DFT results

Task: estimate the r2SCAN-D4/SMD//B3LYP-D4 result for hydrolysis of Si(OH)3–OSiH3 (a cluster mimicking SiO2) at the Si–O bond promoted by HF(aq) (3 extra explicit H2O, [etchant] = 1 M, associative pathway) (remark: this method missed its lab check).
Answer: ΔG of the reactant complex vs. separated reactants (25 °C) 14.1 kJ/mol, G(TS1) − G(separated reactants) for Si–O formation at 25 °C 58.5 kJ/mol, relative Gibbs energy of intermediate 1 (adduct, 25 °C, separated reactants = 0) 53.9 kJ/mol, ΔG(separated reactants → adduct Int2) at 25 °C 72.7 kJ/mol, Int3 adduct free energy vs. free reactants (25 °C) 75.7 kJ/mol and ΔG of the product complex vs. separated reactants (25 °C) 28.0 kJ/mol

Q: What does HSE06 (relaxed in HSE06) give for interstitial O in non-crystalline In-Zn oxide of metal ratio In:Zn = 1:3 (at a site where it rests at charge 0 as a peroxide ion, with O bonded to Zn at 2.06 Å, Zn at 2.06 Å, In at 2.40 Å, and O bonded to Zn at 1.96 Å, Zn at 2.16 Å, Zn at 2.24 Å, Fermi level at the conduction band minimum, against ½O2) (remark: a learned potential made the glass; not checked against measurements, and a related check on crystals missed; one site in one model)?
A: The formation energy in charge state 0 is 0.75 eV.

Task: estimate the LDA result for a rutile TiO2 supercell (16 formula units) containing 1 oxygen vacancy and 2 Al substituting for Ti (lowest arrangement found, (001) film at -2% biaxial strain, space group Fmm2) (remark: not checked against measurements; the rutile cell can't hold a distortion that may lower it).
Answer: total-energy difference (strained minus stress-free cell) 26.0 meV per formula unit and mean of the two in-plane principal stresses (tension taken as positive) -7.2 GPa

Task: estimate the rev-vdW-DF2 result for a chemisorbed O atom on acac-modified Rh(111) (ligand density 1.3 nm⁻²) (1.57 nm² cell, acac: acetylacetonate) (remark: this method missed its lab check on clean surfaces).
Answer: E_form using H2O gas and H2 gas as references 0.21 eV

Q: What does optB88-vdW//rev-vdW-DF2 give for the dissociation of adsorbed Si2H6 into adsorbed SiH3SiH2 and H on O-precovered Mo(110) (10.7 O atoms per nm²) (1.12 nm² of surface per periodic cell) (remark: the same calculation in rev-vdW-DF2 missed its lab check on clean surfaces' barriers; the layer rearranges into a higher form than its reference, and a lower one may exist; an adsorbate has partly split; an adsorbed state may be short-lived; it may split as it lands; the layer has a lower arrangement that the search missed; the barrier may be too low, as DFT didn't follow the whole path)?
A: The ETS − EIS, with the adsorbed reactant as initial state is 0.33 eV.

Q: What does rev-vdW-DF2 give for CH3CHC* → CH2CHC* + H* on the Si-terminated TaSi2(10-12) surface?
A: The length of the breaking C-H bond in the transition state is 1.63 Å, the magnitude of the imaginary vibrational wavenumber at the saddle point, slab kept rigid is 846 cm-1, the Bader charge on the adsorbate in the transition state (net) is -1.89 e and the E_ZPE(TS) − E_ZPE(IS) is -0.16 eV.

Task: estimate the r2SCAN+rVV10 result for the reaction HfI4 → HfI3* + I* at a full inhibitor layer of acetic acid (bound by AcOH → C2H3O2* + ½ H2; 7.6 per nm²), less one molecule per cell, on bare (0001) face of ruthenium (cell footprint 1.57 nm²) (remark: not checked against measurements; from a constrained structure, not a true saddle; the top may be a constrained point on the way into the layer).
Answer: transition-state energy relative to the separated reactants -0.04 eV and ETS(inhibited) − ETS(uninhibited), each at its best site 5.54 eV

Task: estimate the r2SCAN on HSE06 geometries result for interstitial H next to interstitial N in monoclinic HfO2 [P21/c] (charge +1, spin 1/2, about C1 symmetry, nucleus: Hf with 7 O at 2.07 to 2.29 Å and 1 N at 2.69 Å, 2.69 Å from the atom with the most spin) (remark: this charge is never the stable one; the isotropic part lacks core polarization).
Answer: isotropic hyperfine coupling constant of ¹⁷⁷Hf -6.15 MHz and axial hyperfine constant b of hafnium-177 with A∥ = a + 2b 0.29 MHz

Q: What does PBE0-D3(BJ)/SMD//B3LYP-D4 give for the aqueous oxidation of the Si-Si bond of SiH(SiH3)2-SiH3 (a cluster model of silicon) by H2SO5 (3 further explicit waters, etchant at 1 mol/L, its parts already together, one-step oxidation) (remark: this method missed its lab check)?
A: The ΔG of the reactant complex vs. separated reactants (25 °C) is 37.5 kJ/mol, the Gibbs energy of the transition state relative to the separated reactants (2 Si-O bonds form, Si-Si breaks, O-O breaks and 2 H transfers, 25 °C) is 114.6 kJ/mol and the ΔG of the product complex vs. separated reactants (25 °C) is -435.6 kJ/mol.

Q: What does HSE06 give for an O vacancy with added 2 H near the interface of amorphous SiO2 on amorphous InGaZnO4 (0.3 Å into the amorphous SiO2 from interface 1) (remark: one site in one model; shallow levels aren't counted; the passivant doesn't stay bonded at the defect; its depth differs with its charge)?
A: The most stable defect charge state with the Fermi energy at the amorphous InGaZnO4 valence-band edge is 4 e and the thermodynamically stable charge state for EF at the a-InGaZnO4 CBM is 2 e.

Q: What does PBEsol give for Be-doped, O-deficient tetragonal HfO2 (P42/nmc) with Be on 3.12% of cation sites and compensating vacancies on 1.56% of O sites (in-plane lattice fixed to the polar phase's (001) plane at 0% biaxial strain, most stable orientation of this phase, one Hf31BeO63 special quasirandom structure) (remark: the same calculation in r2SCAN+rVV10 missed its lab check; the tetragonal cell is distorted, and is tetragonal only on average)?
A: The εr^S (static, mean) is 34.0, the zero-frequency out-of-plane permittivity, strain-clamped, with in-plane fourfold axis is 37.2, the minimum principal static dielectric constant (clamped, constant strain) is 20.5, the ε2^S (static, ε1^S ≤ ε2^S ≤ ε3^S, principal values) is 37.2 and the largest principal static dielectric constant at fixed strain is 44.3.

Task: estimate the r2SCAN ΔSCF result for an O atom (of a hydroxyl; neighbours Zn at 1.89 Å (which has 4 O), Zn at 1.93 Å (4 O); H at 0.977 Å; 0.98 Å from the defect) at interstitial H (charge +1; as a hydroxyl; nearest metals Zn at 2.4 Å, Zn at 2.5 Å, Zn at 2.6 Å, In at 2.8 Å and In at 3.6 Å) in amorphous In-Ga-Zn oxide (In:Ga:Zn = 4:2:3) (remark: a learned potential made the glass; includes a lasting rearrangement of the glass; without the cell's charged background, about 0.2 eV higher per unit of positive charge).
Answer: O 1s BE shift vs. mean O BE of the defect-free film 0.96 eV

Q: What does a collision-limit estimate on PBE0-D3(BJ) give for the gas-phase reaction Hf(OMe)4(PMe3) → Hf(OMe)4 + PMe3 (remark: not checked against measurements)?
A: The upper-bound log10 k(p→∞) at 200 °C, with k in s⁻¹ is 11.7 and the upper-bound log10 k(p→∞) at 300 °C, with k in s⁻¹ is 12.7.

Task: estimate the TASK on r2SCAN geometries result for the F-43m SiGe host with bismuth incorporated at 3.12% of the silicon lattice positions (7.3×10²⁰ cm⁻³) (neutral dopants arranged periodically in an ordered alloy, fixed undoped r2SCAN cell, without spin-orbit interaction) (remark: not checked against measurements; the band is ill-defined at some k-points; the mass is rough, as the band is strongly mixed).
Answer: v_doped/v_undoped (band velocity at the Fermi surface, supercell folding corrected) 0.92

Q: What does LDA on r2SCAN+rVV10 geometries give for a shorted capacitor of wurtzite Al0.67Sc0.33N (0001) between Ti-ended TiN(111) electrodes (8 cation planes thick, ordered alloy with zigzag chains of the rarer cation, rock-salt TiN strained to fit the film, single domain, with 1/3 N added for each outermost cation at its top interface, polarized toward the top interface) (remark: the same calculation in HSE06 missed its lab check; the electrode is strained by up to 5.6%)?
A: The electron barrier height for polarization directed away from the interface is 0.46 eV, the electron SBH at the interface on the head side of the polarization vector is 1.29 eV, the Schottky barrier for holes ΦBp (P away from the contact) is 2.37 eV and the Φp (P pointing toward the interface) is 1.54 eV.

Q: What does rev-vdW-DF2 give for SiI3N(CH3)2 adsorbed on Si-terminated ZrSi2(021) (axes c < a < b) (remark: this method missed its lab check; some starts fell apart, so it may be short-lived)?
A: The E_ads (negative if bound) is -1.07 eV and the E_form relative to CH4, NH3, SiH4, HI and H2 gases is -1.73 eV.